DFT results

DFT (r2SCAN) run on amorphous InGaZnO4 of low density (5.53 g/cm³), Ga atom (bonded to 4 O at 1.76 to 1.90 Å), defect-free, quenched sample 5 (remark: such values missed their lab check; a learned potential made the glass) finished: ⁷¹Ga quadrupole coupling C_Q (eQV_zz/h) = -26.6 MHz, EFG asymmetry parameter η = 0.16
DFT (r2SCAN) run on amorphous In-Ga-Zn oxide (In:Ga:Zn = 1:3:2), Ga atom (neighbours O at 1.79, 1.81, 1.87 and 2.11 Å; nearest metal Ga at 3.13 Å; 3.92 Å from the defect) at an O vacancy (charge +2; the missing O was bonded to 3 Ga; nearest metals Ga at 1.9 Å, Ga at 1.9 Å, Ga at 2.4 Å, Zn at 2.7 Å and Zn at 3.1 Å) (remark: such values missed their lab check; a learned potential made the glass; the sign means little, as η is near 1) finished: ⁷¹Ga quadrupole coupling C_Q (eQV_zz/h) = 25.0 MHz, EFG asymmetry parameter η = 0.97
LAK on r2SCAN geometries run on amorphous phase of In-Ga-Zn-O with 1:2:1 cation stoichiometry, Ga atom (bonded to 4 O; 2.55 Å from the defect) (the lower in coupling of 2 such) at interstitial H (charge +1; as a hydroxyl; nearest metals Ga at 2.5 Å, Ga at 2.5 Å, In at 2.6 Å, Ga at 2.9 Å and Ga at 3.3 Å) (remark: such values missed their lab check; a learned potential made the glass) finished: ⁷¹Ga quadrupole coupling C_Q (eQV_zz/h) = -17.0 MHz